* AlOCl, neutral Cl vacancy in a sheet, 24-atom cell: HLE17 (remark: doubtful) electron affinity 5.18 eV
* Nb<sub>3</sub>VO<sub>8</sub> in Pm, No. 6: DFT-r2SCAN (remark: doubtful) density of states within about 0.4 eV of the Fermi level 0.403 states/eV per atom